Simulation summary

| Formula | System | Method | Remark | Reaction energy for dissociation at 0 K [eV] |
|---|---|---|---|---|
| removal of one neutral oxygen atom from SOCl2⁺ in vacuum to leave SCl2⁺ | - | ωB97M-V//ωB97X-D3(BJ) | not checked against measurements | 3.02 |
| gas-phase dissociation TiCpF2⁻ → TiCpF⁻ + F | - | ωB97M-V//ωB97X-D3(BJ) | not checked against measurements; a ground state's spin is unsure | 6.42 |
| removal of one neutral chlorine atom from ZnFCl⁺ in vacuum to leave ZnF⁺ | - | ωB97M-V//ωB97X-D3(BJ) | not checked against measurements | 1.77 |
| gas-phase dissociation Al(tBu)2⁻ → Al(tBu) + tBu⁻ | - | ωB97M-V//ωB97X-D3(BJ) | not checked against measurements | 2.52 |
| gas-phase dissociation Fe(acac)⁺ → Fe⁺ + acac | acac: acetylacetonato | ωB97M-V//ωB97X-D3(BJ) | not checked against measurements; a ground state's spin is unsure | 5.22 |
| bond cleavage in isolated CF3COOH⁻ giving CF3 + HOCO⁻ | parent molecule: trifluoroacetic acid | ωB97M-V//ωB97X-D3(BJ) | not checked against measurements; the ion is at best metastable | 2.37 |
| anion dissociation (NbF3⁻ → NbF2 + F⁻, gas phase) | - | ωB97M-V//ωB97X-D3(BJ) | not checked against measurements; a ground state's spin is unsure | 3.45 |
| the gas-phase dissociation TiCl3(NHMe)⁻ → TiCl2(NHMe) + Cl⁻ | - | ωB97M-V//ωB97X-D3(BJ) | not checked against measurements; unsure, as CCSD(T) disagrees | 2.67 |
| gas-phase dissociation Y(OMe)3⁺ → Y(OMe)2 + OCH3⁺ (rearranged) | - | ωB97M-V//ωB97X-D3(BJ) | not checked against measurements | 3.21 |
| gas-phase dissociation Ru(cod)(CO)2⁻ → Ru(cod)(CO)⁻ + CO | cod: 1,5-cyclooctadiene | ωB97M-V//ωB97X-D3(BJ) | not checked against measurements | 1.93 |
| gas-phase bond cleavage of the BiI cation yielding Bi + I⁺ | - | ωB97M-V//ωB97X-D3(BJ) | not checked against measurements | 4.55 |
| gas-phase dissociation SiH3Ph⁺ → SiH3 + Ph⁺ | - | ωB97M-V//ωB97X-D3(BJ) | not checked against measurements | 3.31 |
| formation of the Cl⁺ fragment ion from gaseous CoCl2(OH2)⁺ by neutral loss of CoCl(OH2) | - | ωB97M-V//ωB97X-D3(BJ) | not checked against measurements | 7.14 |
| gas-phase dissociation In(allyl)3⁻ → In(allyl)2 + allyl⁻ | - | ωB97M-V//ωB97X-D3(BJ) | not checked against measurements | 2.42 |
| the gas-phase dissociation GeMe(OMe)⁻ → GeMe + OCH3⁻ | - | ωB97M-V//ωB97X-D3(BJ) | not checked against measurements | 2.67 |
| gas-phase dissociation Ga(NEt2)3⁺ → Ga(NEt2)2⁺ + NEt2 | - | ωB97M-V//ωB97X-D3(BJ) | not checked against measurements | 1.85 |
| gas-phase dissociation SeCl(NMe2)⁺ → SeCl⁺ + NMe2 | - | ωB97M-V//ωB97X-D3(BJ) | not checked against measurements | 3.47 |
| formation of the Cl⁺ fragment ion from gaseous Ge(SiCl3)Cl3⁺ by neutral loss of Ge(SiCl3)Cl2 | - | ωB97M-V//ωB97X-D3(BJ) | not checked against measurements | 6.85 |
| the gas-phase dissociation BCl2(OMe)⁻ → BCl(OMe) + Cl⁻ | - | ωB97M-V//ωB97X-D3(BJ) | not checked against measurements; the ion is at best metastable | 1.25 |
| gas-phase dissociation SiF(OEt)⁺ → SiF + OEt⁺ (rearranged) | - | ωB97M-V//ωB97X-D3(BJ) | not checked against measurements | 1.86 |
| the gas-phase dissociation BMe3(OH2)⁺ → BMe2(OH2) + CH3⁺ | - | ωB97M-V//ωB97X-D3(BJ) | not checked against measurements | 5.42 |
| gas-phase unimolecular decomposition of the TiCl(NH3) cation to the TiCl cation and neutral NH3 | - | ωB97M-V//ωB97X-D3(BJ) | not checked against measurements | 2.21 |
| the gas-phase dissociation disilazane⁺ → SiH3NHSiH2⁺ + H | - | ωB97M-V//ωB97X-D3(BJ) | not checked against measurements | 1.14 |
| gas-phase dissociation IMe⁺ → C5H7N2⁺ (SMILES [CH2]n1[c-][n+](C)cc1) + H | parent molecule: 1,3-dimethylimidazol-2-ylidene | ωB97M-V//ωB97X-D3(BJ) | not checked against measurements | 2.92 |